DFT results

Q: What does PBEsol give for GdLaRu4Si4 in Cmmm (+1% (010) biaxial strain)?
A: The magnetization M is 0.7 Bohr magnetons per atom.

Q: What does PBE+U give for Li6VMn2F18 in P321?
A: The largest atomic spin magnetic moment is 2.970 Bohr magnetons.

Q: What does revPBE+D3(BJ) give for K2NaAlF6 in Fm-3m (+3% biaxial strain in the (110) plane, other dimensions held)?
A: The E(ε) − E(0) is 7.898 meV atom⁻¹ and the avg. in-plane stress (+ = tension) is 2.831 GPa.

Q: What does MS2 give for InNO4 in P3121 (remark: doubtful)?
A: The hole effective mass (harmonic mean over directions) is 7.229 m_e.